Formula & Case & Method & Remark & Wavenumber of the stiffest harmonic H mode [cm⁻¹] & Bader charge of H [e] \\
\hline
one H sitting in an O vacancy of amorphous In-Zn oxide having In:Zn = 1:2 & charge -1, with H bonded to Zn at 1.60 Å, Zn at 1.71 Å, and 2.63 Å from the nearest O & DFT (r2SCAN) & a learned potential made the glass; this method's wavenumbers just missed their lab check & 1732 & -0.47 \\
an O vacancy holding one H in amorphous In-Ga-Zn oxide (In:Ga:Zn = 1:1:4) & charge -1, with H bonded to Zn at 1.67 Å, Zn at 1.79 Å, Zn at 2.04 Å, and 2.36 Å from the nearest O & DFT (r2SCAN) & a learned potential made the glass; this method's wavenumbers just missed their lab check & 1438 & -0.43 \\
substitutional hydrogen on an oxygen site, H_O, in amorphous indium gallium zinc oxide (In:Ga:Zn = 1:3:6) & charge +1, with H bonded to Zn at 1.64 Å, Zn at 1.69 Å, and 2.87 Å from the nearest O & DFT (r2SCAN) & a learned potential made the glass; this method's wavenumbers just missed their lab check & 1600 & -0.42 \\
one hydrogen atom at an oxygen vacancy site in a-InGaZnO$_{4}$ (cooling rate of 270 K/ps) & charge -1, with H bonded to Zn at 1.72 Å, In at 1.91 Å, and 2.80 Å from the nearest O & DFT (r2SCAN) & a learned potential made the glass; this method's wavenumbers just missed their lab check & 1340 & -0.45 \\
substitutional hydrogen on an oxygen site, H_O, in amorphous indium gallium zinc oxide (In:Ga:Zn = 2:1:1) & charge +1, with H bonded to Ga at 1.64 Å, In at 2.08 Å, Zn at 2.25 Å, and 2.58 Å from the nearest O & DFT (r2SCAN) & a learned potential made the glass; this method's wavenumbers just missed their lab check & 1660 & -0.47 \\
substitutional hydrogen on an oxygen site, H_O, in amorphous indium gallium zinc oxide (In:Ga:Zn = 1:1:2) & charge +1, with H bonded to Ga at 1.68 Å, Zn at 1.92 Å, In at 2.22 Å, and 2.70 Å from the nearest O & DFT (r2SCAN) & a learned potential made the glass; this method's wavenumbers just missed their lab check & 1477 & -0.50 \\
one H sitting in an O vacancy of amorphous In-Ga oxide having In:Ga = 2:1 & charge -1, with H bonded to In at 1.83 Å, In at 2.37 Å, and 2.59 Å from the nearest O & DFT (r2SCAN) & a learned potential made the glass; this method's wavenumbers just missed their lab check & 1329 & -0.44 \\
one H sitting in an O vacancy of amorphous In-Zn oxide having In:Zn = 1:3 & charge +1, with H bonded to Zn at 1.75 Å, Zn at 1.78 Å, Zn at 2.18 Å, and 2.90 Å from the nearest O & DFT (r2SCAN) & a learned potential made the glass; this method's wavenumbers just missed their lab check & 1250 & -0.47 \\